Simulation summary

At the DFT-r2SCAN level, trigonal AlAs₆Ga₃In₂ (space group P3m1, no. 156) (remark: without LO-TO splitting) shows a highest Γ-point phonon frequency of 369 1/cm.

At the DFT-PBEsol level, cubic AlCuPdZr (space group F-43m, no. 216) shows an elastic-constant Debye temperature T_D of 291.8 K.